Calculated properties

1. α-cristobalite SiO2(101) with 4.9 single silanols per nm², band of the rock of CH3 bonded to C (the highest in wavenumber of 3 such; one mode per cell) at the reacting site after the step O-HfCl3* + iPrOH → O-HfCl2(OiPr)* + HCl (earlier: HfCl4 binds at O-H and loses Cl as HCl), 1.6 nm² cell: r2SCAN+rVV10 (remark: not checked against measurements; the product may have lower forms) infrared intensity (per cell, field normal to the surface) 0.1 km/mol
2. (-111) face of monoclinic-phase HfO2 hydroxylated to 2.3 terminal and 2.3 bridging OH nm⁻² with 2.3 coadsorbed H2O nm⁻², N atom (in C12H33HfN4; bonded to 2 C and Hf; one of 2 alike) of reacted Hf(NEtMe)4 (turned into C12H33HfN4 (with H from the slab, on Hf and O)), surface concentration Γ = 0.76 nm⁻²: PBEsol ΔSCF on r2SCAN+rVV10 geometries (remark: not checked against measurements; other products may be lower) core-level N 1s binding-energy shift (relative to N bonded to 2 C and Hf in gaseous Hf(NEtMe)4) -0.47 eV